{"compound": "ZnIn2GeN4", "space_group": "#121", "method": "AFQMC on cohesion (with the RPA's size correction)", "atomisation energy per atom calculated with AFQMC [eV per atom]": 3.937, "correlation fraction of the cohesive energy (E_coh^corr/E_coh) [%]": 55}
{"compound": "Al2BiP", "space_group": "I-42d", "method": "AFQMC on cohesion (with the RPA's size correction)", "atomisation energy per atom calculated with AFQMC [eV per atom]": 3.654, "correlation fraction of the cohesive energy (E_coh^corr/E_coh) [%]": 46}
{"compound": "Al3BN4", "space_group": "#8", "method": "AFQMC on cohesion (with the RPA's size correction)", "atomisation energy per atom calculated with AFQMC [eV per atom]": 5.83, "correlation fraction of the cohesive energy (E_coh^corr/E_coh) [%]": 35}
{"compound": "half-Heusler LiMgSb", "space_group": "#216", "method": "AFQMC on cohesion (with the RPA's size correction)", "atomisation energy per atom calculated with AFQMC [eV per atom]": 2.75, "correlation fraction of the cohesive energy (E_coh^corr/E_coh) [%]": 43}
{"compound": "MgGeP2", "space_group": "I-42d", "method": "AFQMC on cohesion (with the RPA's size correction)", "atomisation energy per atom calculated with AFQMC [eV per atom]": 3.561, "correlation fraction of the cohesive energy (E_coh^corr/E_coh) [%]": 46}
{"compound": "SrAlSi5O2N7", "space_group": "P1", "method": "AFQMC on cohesion (with the RPA's size correction)", "atomisation energy per atom calculated with AFQMC [eV per atom]": 6.02, "correlation fraction of the cohesive energy (E_coh^corr/E_coh) [%]": 34}
{"compound": "chalcopyrite BeSnAs2", "space_group": "#122", "method": "AFQMC on cohesion (with the RPA's size correction)", "atomisation energy per atom calculated with AFQMC [eV per atom]": 3.48, "correlation fraction of the cohesive energy (E_coh^corr/E_coh) [%]": 47.4}
{"compound": "Ca2NI", "space_group": "#166", "method": "AFQMC on cohesion (with the RPA's size correction)", "atomisation energy per atom calculated with AFQMC [eV per atom]": 3.811, "correlation fraction of the cohesive energy (E_coh^corr/E_coh) [%]": 43}
{"compound": "ZnAl2GeN4", "space_group": "I-42m", "method": "AFQMC on cohesion (with the RPA's size correction)", "atomisation energy per atom calculated with AFQMC [eV per atom]": 4.976, "correlation fraction of the cohesive energy (E_coh^corr/E_coh) [%]": 41}
{"compound": "elpasolite Rb2NaAlF6", "space_group": "#225", "method": "AFQMC on cohesion (with the RPA's size correction)", "atomisation energy per atom calculated with AFQMC [eV per atom]": 4.63, "correlation fraction of the cohesive energy (E_coh^corr/E_coh) [%]": 26}
{"compound": "ZnAlON", "space_group": "#26", "method": "AFQMC on cohesion (with the RPA's size correction)", "atomisation energy per atom calculated with AFQMC [eV per atom]": 4.872, "correlation fraction of the cohesive energy (E_coh^corr/E_coh) [%]": 36}
{"compound": "PbAl2Sb2O7", "space_group": "#155", "method": "AFQMC on cohesion (with the RPA's size correction)", "atomisation energy per atom calculated with AFQMC [eV per atom]": 5.08, "correlation fraction of the cohesive energy (E_coh^corr/E_coh) [%]": 41}
{"compound": "magnesium thiogallate (MgGa2S4)", "space_group": "#82", "method": "AFQMC on cohesion (with the RPA's size correction)", "atomisation energy per atom calculated with AFQMC [eV per atom]": 3.909, "correlation fraction of the cohesive energy (E_coh^corr/E_coh) [%]": 36}
{"compound": "Si2BP", "space_group": "#122", "method": "AFQMC on cohesion (with the RPA's size correction)", "atomisation energy per atom calculated with AFQMC [eV per atom]": 4.96, "correlation fraction of the cohesive energy (E_coh^corr/E_coh) [%]": 37}
{"compound": "K2TeS4", "space_group": "#1", "method": "AFQMC on cohesion (with the RPA's size correction)", "atomisation energy per atom calculated with AFQMC [eV per atom]": 2.933, "correlation fraction of the cohesive energy (E_coh^corr/E_coh) [%]": 52}
{"compound": "lead monoxide (PbO)", "space_group": "#129", "method": "AFQMC on cohesion (with the RPA's size correction)", "atomisation energy per atom calculated with AFQMC [eV per atom]": 4.286, "correlation fraction of the cohesive energy (E_coh^corr/E_coh) [%]": 55, "lab value": "cohesive energy = 3.4214 eV per atom (red, 0 K)"}